First-principles data

Task: estimate the LDA on r2SCAN+rVV10 geometries result for Hf in place of Zr at the 180° domain wall on (110) in polar orthorhombic (Pca21) Hf0.5Zr0.5O2 (with the tetragonal pattern reversed and the polar layers in register, cations ordered in planes that alternate along c, charge 0, defect at (0.5, 0, 0.5) of the non-polar parent's cell, one defect per 74 Å² of wall, wall moving with oxygen crossing the cation plane) (remark: not checked against measurements; depends on the cell's width).
Answer: Ea for the wall step through the defect, easier direction 0.224 eV, barrier to the wall stepping through the defect in the less favorable direction 0.256 eV, highest overall energy barrier for domain-wall motion past the defect in the easier direction 0.269 eV, overall DW propagation barrier across the defect site (harder direction) 0.275 eV and intrinsic domain-wall motion barrier (no defect) for the same wall area 0.257 eV